* MgCrO(PO4) in C2/c: r2SCAN+U hole mass (at 2° from c) 1.8 m_e